At the rev-vdW-DF2 level, a sheet of tetragonal Bi1 F1 S2 Sr1 (P4/nmm, tetragonal) (1 layer) shows a CBM depth below vacuum of 4.6 eV.